Computed values

Within harmonic transition-state theory on rev-vdW-DF2, Mo(NH)Cl3* → Mo(HCl)NCl2* on the Mo/N-terminated β-Mo2N(001) surface (remark: this method missed its lab check on barriers; the program warned about an electronic state; no saddle was found on the path) is found to have a log10 k_fwd (s⁻¹) at 200 °C of -8.0, a log10 k_fwd (s⁻¹) at 300 °C of -3.9 and a log10 k_fwd (s⁻¹) at 400 °C of -1.1. Within r2SCAN+rVV10, a free-standing (100) slab of antipolar orthorhombic (Pbca) HfO2 with 2 cation layers (clean slab, indexed to a 10.0 × 5.2 × 5.0 Å bulk cell) (remark: this method missed its lab check) is found to have a Δd_1,2/d_bulk (cation layers counted from the surface, average of both surfaces) of -7.3 %. Within RPBE//rev-vdW-DF2, CH3F* dissociation to CH3* + F* on the RhAl(110) surface exposing both Al and Rh (remark: not checked against measurements) is found to have a reaction energy with each species adsorbed separately of -0.93 eV. the CH3OH adsorbate on Ru(10-15) was studied in detailed balance with unit sticking on RPBE//rev-vdW-DF2 (remark: the same calculation in rev-vdW-DF2 missed its lab check on binding energies), where its log10 of the rate constant for desorption in s⁻¹ at 200 °C equals 12.4, its log10 of the rate constant for desorption in s⁻¹ at 300 °C equals 13.0 and its log10 of the rate constant for desorption in s⁻¹ at 400 °C equals 13.4. An oxygen divacancy (V(O)–V(O)) in baddeleyite (ZrO2) (charge +1, spin 1/2, on the O site with 4 Zr at a mean 2.21 Å and the O site with 3 Zr at a mean 2.09 Å, about C1 symmetry, nucleus: Zr with 7 O at 2.06 to 2.27 Å, 3.41 Å from the atom with the most spin) was studied in DD-PBE0 on HSE06 geometries (remark: not checked against measurements), where its ⁹¹Zr quadrupole coupling constant C_Q equals -28.7 MHz. Within HSE06 + Boltzmann transport with a constant mean free path, NaSn5 in P-421m (r2SCAN structure) (remark: the same calculation in r2SCAN missed its lab check; so anisotropic that a polycrystal's value can lie far from the mean) is found to have an ordinary low-field Hall coefficient R_H for B ∥ a at 295 K (negative for electrons) of -32.9 ×10⁻¹⁰ m³/C, a low-field ordinary Hall coefficient R_H at 295 K for B ∥ c of -0.903 ×10⁻¹⁰ m³/C and an orientation-averaged normal Hall coefficient at 295 K (low field, negative for n-type conduction) of -22.2 ×10⁻¹⁰ m³/C. gaseous SeO2Br2 (name: dibromodioxoselenium) was studied in PBE0-D3(BJ)//ωB97X-D3(BJ) (remark: not checked against measurements), where its VIE equals 11.29 eV, its vertical first electron affinity equals 2.54 eV, its AEA equals 3.82 eV and its first VDE of the corresponding monoanion equals 4.64 eV. Within PBE0-D3(BJ) on r2SCAN+rVV10 geometries, the reaction Si-O + H2S → Si-SH + H-O of one molecule with one Si-O bond in organosilicate glass (SiCOH) with two methyl groups to three Si (modelled as Si27C18O45H54) (at one 1.62 Å bond picked as typical, with the attacked Si bonded to 3 O and 1 C, and the leaving O to 2 Si at an angle of 150° to the bond) (remark: the glass is a bond-switching model) is found to have a theoretical E_g(Γ) before the molecule arrives of 7.91 eV, a theoretical zone-centre energy gap of the cell before the neighbouring molecule reacts of 6.75 eV, a theoretical Γ-point band gap of the cell at the transition state of 6.46 eV and a theoretical product-state energy gap of the cell at the Gamma point of 7.11 eV. Within ωB97X-D3(BJ), gaseous GeCl3(dmp)⁻ (doublet, anion of: trichloro(3-dimethylaminopropyl)germane) is found to have a zero-point vibrational energy (ZPVE) of 4.699 eV. Within DFT-HSE06, Hf at the Si position in β-Si3N4 in P63/m (charge -1, spin 1/2, about Cs symmetry, nucleus: Si with 4 N at 1.72 to 1.74 Å, 4.6 Å from the atom with the most spin) is found to have an integrated spin magnetization in the atom's Voronoi volume of 0.020 electrons, a site-projected net spin of s character (PAW sphere) of 0.007 electrons, an integrated p spin density inside the atomic PAW sphere of 0.010 electrons and a d-orbital spin population in the atom's PAW sphere of 0.002 electrons. Within rev-vdW-DF2, CCCC* → 2 C2* on Al-terminated Al3Ta(110) (remark: this method missed its lab check) is found to have an E_a from the adsorbed reactant of 0.74 eV. Within rev-vdW-DF2, the reaction Ir(acac)2* → Ir(CH3C(O)CHC(CH2)O)(acac)* + H* on Al/Ir-terminated IrAl(110) (acac: acetylacetonate) (remark: this method missed its lab check) is found to have an E_a from the adsorbed reactant of 0.42 eV. Within LAK on r2SCAN geometries, heavily antimony-doped 3C-SiC (F-43m, doping concentration 3.0×10²¹ cm⁻³, 6.25% Si-site substitution) (periodic charge-neutral doping, pristine r2SCAN lattice constants, SOC not included) (remark: not checked against measurements) is found to have a VBM shift upon doping, with host-core alignment of -0.114 eV, a remaining spectral weight at the top of the valence band of 97 %, a Sb character at the top of the valence band of 3.3 %, a doping-induced conduction band edge shift (aligned at the host cores) of -0.238 eV, a spectral weight retained by the conduction band edge of 98 % and a projection of the CBM state onto Sb of 14 %. the gas-phase dissociation Si(nPr) → Si + nPr was studied in ωB97M-V//ωB97X-D3(BJ) (remark: not checked against measurements), where its BDE at 0 K equals 2.86 eV. Ti on Mo's site beside O on S's site in free-standing monolayer 2H-MoS2 was studied in DFT-HSE06 (remark: a lower bound, as the guest's own compounds aren't counted; not checked against measurements), where its ΔE_f(D⁰) for Mo-rich growth, with hcp Ti and O2 gas as the Ti and O reservoirs equals -2.92 eV and its ΔE_f(D⁰) for S-rich growth, with hcp Ti and O2 gas as the Ti and O reservoirs equals -4.38 eV. The reaction Ru(chd)(CO)3 → C9H7O3Ru* + H* (by C-H scission, on the surface's metal atoms; Ru(chd)(CO)3 = tricarbonyl(1,3-cyclohexadiene)ruthenium) at a full inhibitor layer of pyridine (bound by pyridine → C5H4N* + ½ H2; 4.5 per nm²) on TiN (100), bare (A = 1.78 nm², P = 10 Pa) was studied in transition-state theory on r2SCAN+rVV10 (remark: not checked against measurements; from a constrained structure, not a true saddle; its electronic state is in doubt; the final products' energy is unknown; with estimated vibrations), where its common logarithm of the net per-site reaction rate in s⁻¹ at 150 °C, competition from other reactions ignored equals -37.5, its common logarithm of the net per-site reaction rate in s⁻¹ at 250 °C, competition from other reactions ignored equals -30.7 and its common logarithm of the net per-site reaction rate in s⁻¹ at 350 °C, competition from other reactions ignored equals -26.1. Within transition-state theory on optB88-vdW//r2SCAN+rVV10, the reaction HfCp(NMe2)3 → C11H22HfN3* + H* (by C-H scission; HfCp(NMe2)3 = (cyclopentadienyl)tris(dimethylamido)hafnium) at a full inhibitor layer of 1,3-dimethylimidazol-2-ylidene (bound by IMe → C5H7N2* + ½ H2; 3.4 per nm²) on bare Cu(111) slab (A = 1.48 nm², P = 10 Pa) (remark: not checked against measurements; a product has no bond to the surface, and might desorb; the inhibitors move aside, over an unknown barrier; with estimated vibrations) is found to have a log10(k_−1/s⁻¹) for the reverse step at 250 °C of 7.9. the gas-phase dissociative ionization e⁻ + BH3(PMe3) → BH2(PMe3) + H⁺ + 2 e⁻ was studied in B2GP-PLYP-D3(BJ)//ωB97X-D3(BJ) (remark: not checked against measurements), where its reaction threshold energy from thermochemistry at 0 K equals 17.44 eV. A surface O atom (bonded to Si, and to Mo of the adsorbate; 0.4 Å below the adsorbate-free surface's top heavy atom) beside the adsorbed product of the step O-MoCl4* + HCOOH → O-MoCl3(O2CH)* + HCl (earlier: MoCl5 binds at O-H and loses Cl as HCl) on hydroxylated α-cristobalite SiO2(101) (single silanols, 4.9 OH/nm²) (θ = 0.61 nm⁻²) was studied in HSE06 ΔSCF on r2SCAN+rVV10 geometries (remark: its lab check passed, but had no case like this; the product may have lower forms), where its BE(O 1s) relative to E_vac of the surface prior to adsorption (single-line experimental calibration) equals 538.60 eV and its O 1s BE shift from the substrate signal equals 0.65 eV. Within DD-PBE0, an H-occupied O vacancy in amorphous In-Ga oxide with In:Ga = 2:1 (remark: a learned potential made the glass; not checked against measurements; leaves out sites that trap nothing; some of its traps are shallow in r2SCAN, and may ionise in a larger cell) is found to have a std. dev. of the charge-state transition level ε(+1/-1) over sites of 0.25 eV and a σ of ε(+1/-1) over sites, after any downhill hop at each charge of 0.26 eV. Within CCSD(T)//PBE0-D3(BJ), the gas-phase reaction [Lu(OH)3]2 → 2 Lu(OH)3 (remark: not checked against measurements) is found to have a reaction enthalpy for dissociation at 298 K of 298.0 kJ/mol. L12 Pt3Ga (structure optimized with r2SCAN) was studied in r2SCAN + Boltzmann transport with a constant mean free path (remark: this method missed its lab check; the lattice has imaginary phonons at 295 K in one or more functionals), where its ordinary Hall coefficient R_0 in the weak-field limit at 295 K (negative for electron-like carriers) equals 2.24 ×10⁻¹⁰ m³/C. Mn on Si's site in 4H-SiC in P63mc (4H polytype, quasi-cubic (k) Si site, charge -2, 5 unpaired electrons, no free-carrier scattering, 1e20 defects/cm³, averaged over directions) was studied in PBEsol (partly with r2SCAN force constants) + T-matrix and Boltzmann transport (remark: the same calculation in r2SCAN missed its lab check on dopants that give free carriers; the defect's scattering is probably a little low; leaves out scattering by the defect's spin or reorientation), where its LTC at room temperature with a 20 nm boundary MFP equals 24.0 W/m-K, its LTC at room temperature with a 100 nm boundary MFP equals 50.2 W/m-K and its LTC at room temperature with a 1000 nm boundary MFP equals 93.1 W/m-K. Within B2GP-PLYP-D3(BJ)//ωB97X-D3(BJ), the gas-phase dissociative ionization e⁻ + AuCl(PF3) → Au(PF3) + Cl⁺ + 2 e⁻ (remark: not checked against measurements) is found to have a reaction threshold energy from thermochemistry at 0 K of 17.39 eV.